Calculated properties

SnMg2GeN4 (Pc) / DFT (PBE) / effective mass of electrons: 0.19 m₀
Al2Cl3F3 (Fmmm) / DFT (PBEsol) / effective mass of electrons: 0.37 m₀
Be2TeSe (P-4m2) / GLLB-SC / effective mass of electrons: 0.34 m₀
Sb2OTe2 (C2/m), sheet, 1 layer / PBE+D3 / effective mass of electrons: 0.79 m₀